First-principles data

Crystal	Space group	System	Method	Remark	b(⁹¹Zr) (axial hf coupling, A∥ = a + 2b) [MHz]
monoclinic O2Zr	P21/c	germanium-nitrogen pair (GeZr–NO), charge 0, spin 1/2, on the O site with 3 Zr at a mean 2.09 Å, about C1 symmetry, nucleus: Zr with 6 O at 2.03 to 2.27 Å and 1 N at 2.28 Å, 2.28 Å from the atom with the most spin	r2SCAN on HSE06 geometries	this charge is never the stable one; the isotropic part lacks core polarization; in a test radical the isotropic part was over 25% off the all-electron value	0.92
HfO4Zr	Pc	cobalt at the hafnium position (CoHf), polar orthorhombic phase, Hf and Zr in alternate (001) planes, charge -1, spin 2, about C1 symmetry, nucleus: Zr with 7 O at 2.00 to 2.29 Å, 3.54 Å from the atom with the most spin	r2SCAN on HSE06 geometries	hardly checked against measurements for such a metal; the isotropic part lacks core polarization; in a test radical the isotropic part was over 25% off the all-electron value	-0.46